Simulation summary

At the MS0 level, rhombohedral Mg$_2$CdZn$_2$S$_5$ (space group R3m, no. 160) shows a harmonic mean of the directional hole effective masses of 0.659 m0.

At the r2SCAN level, orthorhombic Ba$_2$PtAu (space group Amm2, no. 38) (under 6 GPa pressure) shows a mean atomic volume of 28 Å³/atom.

At the PET-OMAD-S (machine-learned potential) level, orthorhombic Al$_3$P$_2$As (space group C222, no. 21) shows an E$_f$ of -0.5 eV per atom.

At the RPA@r²SCAN level, rhombohedral RbCl (space group R3m, no. 160) shows an E$_f$ of -2.2 eV per atom. In experiments on RbCl (Fm-3m), the formation enthalpy is -435.4 kJ/mol (298 K).

At the HSE06 level, SnSiO4 (space group I-4) (+4.5% biaxial strain in the (001) plane) shows a lattice constant a of 5.555 Å, a unit cell dimension c of 7.560 Å, a mass per unit volume of 3.001 g/cm³, an average nearest-neighbor distance of 1.673 Å, a shortest O–X distance (X in the first shell) of 1.622 Å and a longest O–neighbour distance in the first coordination sphere of 1.622 Å.

At the HSE06 level, In3Al3As2Sb4 (space group P3m1) (on the lattice of In3Al3P2Sb4) shows a calculated E$_g$ (direct) of 0.190 eV.

According to r2SCAN, rhombohedral Pb$_3$Zn$_2$Se$_2$Te$_3$ (space group R3m, no. 160) has a mean atomic volume of 35 Å³/atom.

At the WC level, tetragonal Co$_2$HfSi$_2$ (space group I4/mmm, no. 139) (under 4 GPa pressure) shows a density of states N(E) averaged over approximately E$_F$ ± 0.2 eV of 0.486 states/eV per atom.

According to PBEsol+U, trigonal CsLiZnF$_6$ (space group P312, no. 149) ([11$\bar{2}$0]–[1$\bar{1}$00] shear strain: +1.5%) has a density of states N(E) averaged over approximately E$_F$ ± 0.2 eV of 1.865 states/eV per atom.

According to HSE06, trigonal Cu$_2$CrO$_2$ (space group P$\bar{3}$m1, no. 164) (remark: not the ground state) has a density of states N(E) averaged over approximately E$_F$ ± 0.2 eV of 0.184 states/eV per atom, a spin polarisation near the Fermi level of 57.32 % and a maximum spin magnetic moment on a single atom of 2.586 μB.

According to vdW-DF2, orthorhombic Fe$_2$Ni (space group Cmmm, no. 65) has a density of states N(E) averaged over approximately E$_F$ ± 0.2 eV of 1.067 states/eV per atom, a spin polarisation near the Fermi level of -51.91 % and a maximum spin magnetic moment on a single atom of 2.560 μB.

At the PBEsol level, tetragonal MgAg$_2$GeS$_4$ (space group I$\bar{4}$, no. 82) (remark: doubtful) shows a mean clamped-ion dielectric constant of 6.988, a mean κ$_{lat}$ (T = 300 K) of 0.920 W/(m·K), an in-plane (⊥ c) lattice thermal conductivity at 300 K of 0.959 W/(m·K), a c-axis component of the lattice thermal conductivity tensor at 300 K of 0.842 W/(m·K), an average lattice thermal conductivity of the isotopically pure crystal at 300 K of 0.924 W/(m·K) and a zero-frequency electronic refractive index (directional average) of 2.643.

At the PET-MAD-S 1.6 (machine-learned potential) level, cubic Cu$_3$In (space group Pm$\bar{3}$m, no. 221) shows an E$_f$ of 0.0 eV per atom.

At the HSE12s level, trigonal In$_7$Pb$_2$ (space group P$\bar{3}$1m, no. 162) (remark: without LO-TO splitting) shows a highest phonon wavenumber at q = 0 (without LO–TO splitting) of 106 cm-1.

At the PBEsol level, FrScSe2 (space group R-3m) (remark: without LO-TO splitting) shows a highest phonon wavenumber at q = 0 (without LO–TO splitting) of 262 cm-1.

According to r2SCAN, tetragonal VMnZn (space group I4mm, no. 107) has a mean atomic volume of 12 Å³/atom.

According to PBEsol, Al2GaInN3As (space group Pm) has an E$_f$ of -0.4 eV per atom.

According to ωB97X, rhombohedral LiScSn$_2$O$_6$ (space group R3, no. 146) has a mean atomic volume of 12 Å³/atom.

At the r²SCAN+SOC level, tetragonal Mo$_4$N$_3$ (space group I4/mmm, no. 139) (with the lattice vectors of Nb$_4$N$_3$) shows a density of states N(E) averaged over approximately E$_F$ ± 0.2 eV of 1.000 states/eV per atom.

At the HSE06+BSE level, trigonal ScInAlN$_3$ (space group P3m1, no. 156) shows a n at 589 nm including e–h interaction of 2.794.

According to HISS+SOC, rhombohedral Pd$_2$Ni$_3$Sn$_2$ (space group R$\bar{3}$m, no. 166) has a calculated band-gap energy of 0.0 eV.

At the PBEsol level, orthorhombic La$_2$RuP (space group Amm2, no. 38) shows a density of states N(E) averaged over approximately E$_F$ ± 0.2 eV of 0.814 states/eV per atom, an average band velocity magnitude at E$_F$ of 2.824 10⁵ m/s, a polycrystalline shear modulus in the Voigt-Reuss-Hill approximation of 23.96 GPa, an E$_{VRH}$ of 64.90 GPa, an orientationally averaged unscreened plasma frequency of 3.091 eV and a (ρλ)_avg over directions of 15.96 10⁻¹⁶ Ω m².

At the LDA level, Ni3AgN (space group Pm-3m) shows a density of states N(E) averaged over approximately E$_F$ ± 0.2 eV of 1.010 states/eV per atom and a maximum spin magnetic moment on a single atom of 0.000 μB.

According to HISS, orthorhombic HfVTi$_2$N$_4$ (space group Cmmm, no. 65) (remark: doubtful: the k-mesh, or the interpolation on it, may be too coarse) has a density of states N(E) averaged over approximately E$_F$ ± 0.2 eV of 0.324 states/eV per atom.

According to r²SCAN+D3(BJ), rhombohedral ZnIn2S4 (space group R3m) (+1% biaxial strain in the (0001) plane) has a lowest zone-centre optic mode frequency (negative when imaginary) of 34.73 cm-1.

According to LDA, hexagonal WAs$_2$ (space group P$\bar{6}$m2, no. 187) (remark: without LO-TO splitting) has a highest phonon wavenumber at q = 0 (without LO–TO splitting) of 328 cm-1.

According to PET-MAD-S 1.6 (machine-learned potential), Y2GaSi2 (space group Immm) has a lowest zone-centre optic mode frequency (negative when imaginary) of 116.2 cm-1.

According to HSE06, Sb2S3 (space group Fdd2) (remark: doubtful: two programs disagree under PBEsol) has a unit cell dimension c of 7.638 Å.

At the PET-OMat-S (machine-learned potential) level, trigonal SnGe$_5$Se$_5$Te (space group P3m1, no. 156) shows a mean atomic volume of 25 Å³/atom.

According to MACE-MPA-0 (machine-learned potential), rhombohedral Ta$_2$Mo$_3$Ni (space group R$\bar{3}$m, no. 166) has a K$_0$ of 244 GPa.

According to PBEsol, trigonal LiInGeF$_6$ (space group P312, no. 149) has a static relative permittivity of 12.

According to PET-MAD-S 1.6 (machine-learned potential), Zn2SnSiP4 (space group I-4) has a lowest zone-centre optic mode frequency (negative when imaginary) of 95.52 cm-1, a mean κ$_{lat}$ (T = 300 K) of 23.43 W/(m·K), an in-plane (⊥ c) lattice thermal conductivity at 300 K of 24.34 W/(m·K), a c-axis component of the lattice thermal conductivity tensor at 300 K of 21.60 W/(m·K) and an average lattice thermal conductivity of the isotopically pure crystal at 300 K of 24.73 W/(m·K).